| Formula | Symmetry | Case | Method | Result |
|---|---|---|---|---|
| NbCo3 | P63/mmc | - | PBE | lattice constant a 5.163 Å; lattice constant c 4.140 Å; density 9.372 g/cm³; mean distance to the nearest neighbour 2.482 Å; shortest distance between two atoms 2.448 Å |
| GaAl3PSb2As | Pm | Te substituting for Sb (next to 4 Al), 1 in 8 | r²SCAN | lattice constant a 6.768 Å; lattice constant b 4.151 Å; lattice constant c 7.212 Å; mean distance from the doped site to its 4 nearest neighbours 2.742 Å; change in volume per atom 0.462 % |
| LiAgGa2S4 | Fmm2 | - | PBEsol | lattice constant a 7.462 Å; lattice constant b 7.464 Å; lattice constant c 11.77 Å; density 3.874 g/cm³; mean distance to the nearest neighbour 2.345 Å; mean distance from Ag to its 4 nearest neighbours 2.490 Å |
| LiPt | - | (11-20)-oriented film, film thickness ~8 Å | PBE | lattice constant a 4.239 Å; lattice constant b 4.770 Å; mean distance to the nearest neighbour 2.609 Å; height between the outermost atoms 7.646 Å |